ordered Cd0.5Zn0.5Te [I-42d, No. 122], (110)-oriented surface, slab thickness = 8.9 Å by PW91 -> ionization potential 5.27 eV
2H-WTe2, free-standing 2D crystal, 2-layer by r2SCAN+rVV10 -> ionization potential 4.86 eV
CuLaO2, thin (11-20)-oriented layer, slab thickness of about 8 Å by revTPSS -> ionization potential 3.61 eV
ZnCdMgO3 [Cm, No. 8], (010)-oriented surface, slab thickness = 6.6 Å by GGA-PBE -> ionization potential 5.65 eV